Computed values

LDA predicts that In3BP4 (P-43m) (remark: doubtful: it includes the strain energy of another functional's geometry) has an energy of mixing ΔE_mix (reference states: InP and BP, both in space group F-43m) of 201.7 meV/atom. PBEsol gives InBP2 (P-4m2) (remark: doubtful: the cell and its end members may not have kept one structure) an energy of mixing ΔE_mix (reference states: InP and BP, both in space group F-43m) of 370.9 meV/atom.